DFT results

Calculations on KNaBeGeBr6 (R3) with DFT-r2SCAN yield a formation enthalpy of -1.4 eV per atom.
With DFT (LDA), we obtain for HfZrTaTe6 (P3m1) (remark: doubtful: it includes the strain energy of another functional's geometry) a formation enthalpy of -0.6 eV per atom.
With BEEF-vdW, we obtain for Hf7AlN2 (Fm-3m, No. 225) a formation enthalpy of -0.7 eV per atom.
With r2SCAN+D3(BJ), we obtain for ordered Mg0.2Hg0.4Zn0.4S (C222_1, No. 20) (remark: doubtful: it includes the strain energy of another functional's geometry) a formation enthalpy of -0.8 eV per atom.
Calculations on In3PSb2 (Cm) with DFT-HSE06 (remark: doubtful: it includes the strain energy of another functional's geometry) yield a formation enthalpy of 0.0 eV per atom.
Calculations on Na6HgSn2 (C2/m, No. 12) with DFT-r2SCAN yield a formation enthalpy of -0.3 eV per atom.
Calculations on Ba2UCuO6 (Fm-3m, No. 225) with SOGGA11 yield a formation enthalpy of -2.1 eV per atom.
With DFT-r2SCAN, we obtain for Au3CuS2 (I4_1/amd, No. 141) a formation enthalpy of -0.1 eV per atom.